First-principles data

In3Ga2AsSb4 (space group Cm), (010) slab, 4.4 Å film; r2SCAN meta-GGA; γ_surf 0.41 J m⁻²
CaZn4Si3 (space group P4/mmm), neutral zinc-on-silicon antisite (5-fold site), 32-atom cell, from the pure elements; MACE-MPA-0 (machine-learned potential); ΔEf -0.07 eV
SrAl (space group Cmcm), neutral oxygen interstitial defect, 32-atom cell; GGA-PBEsol; electronic density of states near the Fermi level (within about 0.4 eV) 0.685 states/eV per atom
Hf2ZrS4Se2 (space group C2), 2D form, 1 layer; rVV10; energy of cleavage 0.36 J m⁻²
Cd5ZnS3Se3 (space group Cm), neutral vacant cadmium site (site 2 of 5), 24-atom cell, from the pure elements; r2SCAN+rVV10 (remark: doubtful: it includes the strain energy of another functional's geometry); ΔEf 3.94 eV
Zn8SSe7 (space group P3m1), neutral vacant selenium site (site 5 of 7), 48-atom cell, from the pure elements; MS0 (remark: doubtful: it includes the strain energy of another functional's geometry); ΔEf 3.79 eV
Fe4Pt2Pd3 (space group C2/m), (001) slab, 15.3 Å film; r2SCAN+rVV10 (remark: doubtful: it includes the strain energy of another functional's geometry); γ_surf 2.28 J m⁻²
wolframite indium orthotantalate (space group P2/c), thallium at the indium position, 25% Tl; HSE06 hybrid DFT; calculated largest energy gap near the Fermi level 4.528 eV; calculated HOMO-LUMO energy gap ΔEHL 4.528 eV
FePt2Ga (space group I4/mmm); HSE06 hybrid DFT; electronic density of states near the Fermi level (within about 0.2 eV) 0.226 states/eV per atom
FeNiTe (space group P-3m1); DFT-LDA; enthalpy of formation -0.09 eV atom⁻¹
Mg2Ni3Si Laves phase, neutral vacant magnesium site, 24-atom cell, from the pure elements; PET-OMat-S (machine-learned potential); ΔEf 1.90 eV
Co3Ga4 (space group R-3m), Fe substituting for Co (11-fold site), 1 in 12; OFR2; electronic density of states near the Fermi level (within about 0.4 eV) 0.720 states/eV per atom; DOS spin polarization near EF -12.05 %; total magnetic moment per cell 2.321 Bohr magnetons; largest local magnetic moment (spin contribution) 1.507 Bohr magnetons
CaMg2Zn9 (space group C2/m), aluminum at the zinc position (site 2 of 3), 1 in 27; r2SCAN meta-GGA; lattice parameter along the a axis 9.079 Å; b-axis lattice constant 5.228 Å; length of lattice vector c 8.879 Å; mean dopant–neighbour distance over the 6 closest atoms 2.633 Å; volume change per atom 0.400 %
LaScIn (space group P4/nmm); PBEsol+SOC; volume per atom 28.7 Å³/atom
MgIn2SnAs4 (space group I-42m), Ag substituting for Mg, 1 in 5; DFT-LDA (remark: doubtful: it includes the strain energy of another functional's geometry); substitutional energy 1.88 eV
InGa3Al4As8 (space group C2); r2SCAN meta-GGA; enthalpy of formation -0.52 eV atom⁻¹
Cd2Zn3Te5 (space group Cm), gallium at the cadmium position (site 2 of 2), 1 in 6; r2SCAN meta-GGA; substitutional energy 1.27 eV
Zn7Al (space group P-6m2), mercury at the zinc position (site 3 of 3), 1 in 21; DFT-LDA (remark: doubtful: it includes the strain energy of another functional's geometry); substitutional energy 0.52 eV
Rh5CuAl6 (space group Immm); HSE06 hybrid DFT; calculated bandgap energy 0.00 eV
Mg14CuBi (space group P-6m2), manganese at the magnesium position (next to 12 Mg), 1 in 28; AM05 (remark: doubtful: it includes the strain energy of another functional's geometry); substitutional energy 0.93 eV
MgZrIn6 (space group P4/mmm), Cu substituting for Mg, 1 in 4; r2SCAN meta-GGA; lattice parameter along the a axis 6.450 Å; length of lattice vector c 4.418 Å; mean dopant–neighbour distance over the 12 closest atoms 3.296 Å; volume change per atom -0.110 %
BaCaIr2N2 (space group P-4m2), neutral iridium interstitial, 24-atom cell, from the pure elements; MACE-MPA-0 (machine-learned potential); ΔEf 2.45 eV
LaYFe2CSi2 (space group Cm); r2SCAN meta-GGA; mass density 5.845 g/cm^3; mean nearest-neighbour distance 2.169 Å; lattice parameter along the a axis 10.76 Å; b-axis lattice constant 3.972 Å; length of lattice vector c 6.943 Å; interaxial angle β in the conventional cell 128.7 deg
SrPtAs, (11-20) film, about 11 Å thick (on the ordered crystal's own axes), with Na for the outermost Sr; MS1; workfunction 4.25 eV
Mg2InAl3O8 (space group C2/m), cobalt at the aluminum position (4-fold site), 1 in 6; MS0; calculated HOMO-LUMO energy gap ΔEHL 0.035 eV
TaNb6C3N4 (space group Cm); r2SCAN+SOC; electronic density of states near the Fermi level (within about 0.4 eV) 0.459 states/eV per atom
InGaAl2N4 (space group C2/m), (010) slab, 6.0 Å film; r2SCAN+D4; workfunction 4.75 eV
Ga2B4As3Sb3 (space group P3m1); rSCAN; calculated largest energy gap near the Fermi level 0.357 eV; calculated HOMO-LUMO energy gap ΔEHL 0.357 eV
Ta2Mo2Si2BC5 (space group Cm), close pair; HSE12s (remark: doubtful: it includes the strain energy of another functional's geometry); energy change ΔE on forming the pair from isolated defects -6.250 eV
ZrTiV4Ge4 (space group P4/m); PET-OMat-S (machine-learned potential); transverse acoustic velocity vT in polycrystalline form 3.416 km/s; Debye temperature from elastic wave velocities 454.6 K
Bi2CuO4 (space group P4/ncc), Pb substituting for Bi, 1 in 8; r2SCANh (remark: not the ground state; doubtful); calculated largest energy gap near the Fermi level 0.786 eV [observed: undoped Bi2CuO4 (P4/ncc): optical gap 1.76 eV (UV-vis absorption edge)]
YInSnBr6 (space group P312); r2SCAN meta-GGA (remark: without LO-TO splitting); highest Γ-point phonon frequency 182 1/cm